Calculated properties

Q: What does r2SCAN give for Sc2ZrC2 (P-3m1)?
A: The bulk modulus is 106 GPa.

Task: estimate the r2SCAN result for Ra5Nb4O15 (P-3m1).
Answer: bulk modulus 114 GPa

Q: What does r2SCAN+rVV10 give for LaRuSi (P4/nmm)?
A: The bulk modulus is 77 GPa.

Task: estimate the r2SCAN result for Fe4Co5 (I4/mmm).
Answer: bulk modulus 197 GPa

Task: estimate the r2SCAN result for V3InN (Pm-3m).
Answer: bulk modulus 138 GPa

Q: What does r2SCAN give for σ-Ta2Al (P42/mnm)?
A: The bulk modulus is 185 GPa.

Task: estimate the r2SCAN result for YRhGe2 (Immm).
Answer: bulk modulus 122 GPa

Q: What does r2SCAN give for Sc2WC2 (C2/c)?
A: The bulk modulus is 158 GPa.

Q: What does r2SCAN give for MnPtAl (P-62m)?
A: The bulk modulus is 141 GPa.

Q: What does r2SCAN+rVV10 give for Cu2SiTe2Se (Imm2)?
A: The bulk modulus is 65 GPa.

Q: What does r2SCAN+U give for NaBi2FeO6 (P21)?
A: The bulk modulus is 118 GPa.

Task: estimate the r2SCAN result for Mo3Cr2MnB4 (Amm2).
Answer: bulk modulus 272 GPa

Q: What does PBEsol give for Sc4NiPt2 (I4/mmm)?
A: The bulk modulus is 111 GPa.

Task: estimate the r2SCAN result for Y2SiTe (R-3m).
Answer: bulk modulus 64 GPa

Task: estimate the r2SCAN result for HfZr2N4 (Pnma).
Answer: bulk modulus 209 GPa

Task: estimate the r2SCAN result for full-Heusler Co2TiGe.
Answer: bulk modulus 199 GPa